transition-state theory on optB88-vdW//r²SCAN+rVV10 (no better than guessing on published processes) gives the initial uptake of trichloro(cyclopentadienyl)hafnium after the inhibitor acetic acid (100 Pa; a layer with a one-molecule gap in each cell wherever it stays) on bare W(110) versus amorphous Si<sub>3</sub>N<sub>4</sub> with 4.3 NH<sub>2</sub> and 4.3 NH per nm² (p<sub>precursor</sub> = 10 Pa) (remark: r2SCAN+rVV10 missed its lab check on sticking probabilities; first steps on ideal surfaces, not a film's selectivity; one patch of a glass that a learned potential made; the limits are for a further step that takes 1 s or no time; the slab has a lower form; this approach missed its lab check on selectivity; uptake on Si3N4 may be too low; uptake on W(110) is rough) a lower limit of log10 of the uptake rate on W(110) over that on Si3N4 (150 °C) of -34.7, a lower limit of log10 of the uptake rate on W(110) over that on Si3N4 (250 °C) of -22.5, a lower limit of log10 of the uptake rate on W(110) over that on Si3N4 (350 °C) of -20.7, a upper limit of log10 of the uptake rate on W(110) over that on Si3N4 (150 °C) of -18.8, a upper limit of log10 of the uptake rate on W(110) over that on Si3N4 (250 °C) of -14.9 and a upper limit of log10 of the uptake rate on W(110) over that on Si3N4 (350 °C) of -12.3.